DFT results

r²SCAN+rVV10, from the Fermi surface gives rhombohedral Y2SBr2 [R-3m] a direction-averaged plasma frequency of 2.54 eV.